First-principles data

crystalline GaSb (F-43m) containing 6.25 Zn_Ga impurities per hundred Ga sites (1.1×10²¹ cm⁻³), non-SOC calculation, ordered array of charge-neutral dopants, undoped r2SCAN+rVV10 cell parameters; TASK on r²SCAN geometries (remark: the same calculation in HSE06 missed its lab check); calculated change in the band gap on doping (between the host-like band edges): 0.016 eV
rutile GeO2 (P42/mnm) with Ta/(Ta+Ge) = 6.25% (2.2×10²¹ cm⁻³), periodic dopants in the neutral charge state, lattice vectors of the r2SCAN-relaxed undoped host, spin-orbit effects omitted; TASK on r²SCAN geometries (remark: the same calculation in HSE06 missed its lab check; other states lie between the host-like edges); calculated change in the band gap on doping (between the host-like band edges): 0.315 eV
cubic BN (F-43m) with Si/(Si+B) = 1.56% (1.3×10²¹ cm⁻³), periodic dopants in the neutral charge state, lattice vectors of the r2SCAN-relaxed undoped host, spin-orbit effects omitted; HSE06 on r²SCAN geometries (remark: this method missed its lab check); calculated change in the band gap on doping (between the host-like band edges): -0.179 eV
F-43m BAs host with tellurium incorporated at 1.56% of the arsenic lattice positions (5.7×10²⁰ cm⁻³), periodic dopants in the neutral charge state, lattice vectors of the r2SCAN-relaxed undoped host, spin-orbit effects omitted; LAK on r²SCAN geometries (remark: the same calculation in HSE06 missed its lab check); calculated change in the band gap on doping (between the host-like band edges): -0.035 eV
2H-WS2 (P63/mmc) with Mo on 4.17% of the W sites (7.7×10²⁰ cm⁻³), bulk layered crystal, periodic array of neutral dopants, at the undoped r2SCAN+rVV10 lattice, no spin-orbit coupling; r²SCAN on r²SCAN+rVV10 geometries (remark: the same calculation in HSE06 missed its lab check); calculated change in the band gap on doping (between the host-like band edges): -0.006 eV
4H-SiC (P63mc) with Se on 2.78% of the Si sites (1.3×10²¹ cm⁻³), periodic array of neutral dopants, site beside 4 C (quasi-cubic), at the undoped r2SCAN lattice, site symmetry 3m, no spin-orbit coupling; r²SCAN (remark: not checked against measurements; another form is close in energy, and other methods may prefer it; other states lie between the host-like edges); calculated change in the band gap on doping (between the host-like band edges): -0.052 eV
Cl-doped cubic ZnS (F-43m) with 3.12% of the S sites substituted (8.0×10²⁰ cm⁻³), periodic dopants in the neutral charge state, lattice vectors of the r2SCAN-relaxed undoped host, spin-orbit effects omitted; HSE06 on r²SCAN geometries (remark: this method missed its lab check); calculated change in the band gap on doping (between the host-like band edges): -0.101 eV
arsenic-doped diamond (Fd-3m, 3.12% of C sites substituted, 5.5×10²¹ cm⁻³), periodic dopants in the neutral charge state, lattice vectors of the r2SCAN-relaxed undoped host, spin-orbit effects omitted; r²SCAN (remark: the same calculation in HSE06 missed its lab check); calculated change in the band gap on doping (between the host-like band edges): -0.353 eV
hydrogen-doped α-Ga2O3 (R-3c), 2.08% O-site substitution, 1.3×10²¹ cm⁻³, periodic dopants in the neutral charge state, lattice vectors of the r2SCAN-relaxed undoped host, spin-orbit effects omitted; TASK on r²SCAN geometries (remark: the same calculation in HSE06 missed its lab check); calculated change in the band gap on doping (between the host-like band edges): 0.144 eV
F-43m SiGe host with zinc incorporated at 3.12% of the germanium lattice positions (7.3×10²⁰ cm⁻³), ordered alloy, periodic dopants in charge state q = 0, undoped lattice parameters from r2SCAN, w/o SOC; HSE06 on r²SCAN geometries (remark: this method missed its lab check); calculated change in the band gap on doping (between the host-like band edges): -0.218 eV
SiGe (F-43m) with O on 3.12% of the Ge sites (7.3×10²⁰ cm⁻³), ordered alloy, periodic array of neutral dopants, at the undoped r2SCAN lattice, site symmetry mm2, no spin-orbit coupling; r²SCAN (remark: not checked against measurements; other states lie between the host-like edges); calculated change in the band gap on doping (between the host-like band edges): 0.097 eV
tin-doped diamond (Fd-3m, 1.56% of C sites substituted, 2.8×10²¹ cm⁻³), periodic dopants in the neutral charge state, lattice vectors of the r2SCAN-relaxed undoped host, spin-orbit effects omitted; TASK on r²SCAN geometries (remark: the same calculation in HSE06 missed its lab check; other states lie between the host-like edges); calculated change in the band gap on doping (between the host-like band edges): -0.545 eV
F-43m BAs host with selenium incorporated at 1.56% of the arsenic lattice positions (5.7×10²⁰ cm⁻³), periodic dopants in the neutral charge state, lattice vectors of the r2SCAN-relaxed undoped host, spin-orbit effects omitted; HSE06 on r²SCAN geometries (remark: this method missed its lab check); calculated change in the band gap on doping (between the host-like band edges): -0.039 eV
Sb-doped 2H-MoTe2 (P63/mmc) with 2.08% of Te sites substituted (5.4×10²⁰ cm⁻³), neutral dopants periodically arranged in the layered bulk, cell fixed to the undoped r2SCAN+rVV10 one, spin-orbit interaction omitted; HSE06 on r²SCAN+rVV10 geometries (remark: this method missed its lab check); calculated change in the band gap on doping (between the host-like band edges): -0.099 eV
crystalline SiGe (F-43m) containing 6.25 Be_Si impurities per hundred Si sites (1.5×10²¹ cm⁻³), ordered alloy, periodic dopants in charge state q = 0, undoped lattice parameters from r2SCAN, w/o SOC; HSE06 on r²SCAN geometries (remark: this method missed its lab check); calculated change in the band gap on doping (between the host-like band edges): -0.172 eV
I-doped SnO2 (P42/mnm, 1.04% of O sites substituted, 5.7×10²⁰ cm⁻³), periodic array of neutral dopants, undoped r2SCAN lattice, site symmetry m, no SOC; r²SCAN (remark: the same calculation in HSE06 missed its lab check; another form is close in energy, and other methods may prefer it); calculated change in the band gap on doping (between the host-like band edges): 0.053 eV